We ran SevenNet-l3i5 (machine-learned potential) on Ge3La3Sc (#187) and found that its arithmetic mean of the Voigt and Reuss shear moduli is 22.30 GPa, its Young's modulus E in the Hill approximation is 58.44 GPa, its elastic constant C11 is 102.8 GPa, its elastic constant C12 is 59.37 GPa, its elastic constant C13 is 44.26 GPa and its elastic constant C33 is 42.28 GPa.
When Au8O3S (#111) (ε_biax = +0.8% in the (001) plane) is calculated with HSE06@PBE, the calculated minimum direct band gap is 1.486 eV.
We ran GFN1-xTB (tight binding) on GaAl3PSbAs2 (Amm2) and found that its cell volume per atom is 23.0 Å³/atom.
We ran LDA on SeSnTe (#156) and found that its cell volume per atom is 26.2 Å³/atom.
We ran WC on La2NiO4 (#69) and found that its magnetic moment is 0.00 μ_B/atom.
When CO4Si (#44) is calculated with MACE-MPA-0+D3(BJ) (machine-learned potential), the cell volume per atom is 12.6 Å³/atom.
We ran GGA-PBE on C3Ge5 (#25) (remark: doubtful: it includes the strain energy of another functional's geometry) and found that its E_f is 0.53 eV atom⁻¹.
We ran PET-OMAD-S (machine-learned potential) on NiPtTe2 (#160) (ε_biax = -0.8% in the (0001) plane) and found that its cell volume per atom is 20.8 Å³/atom.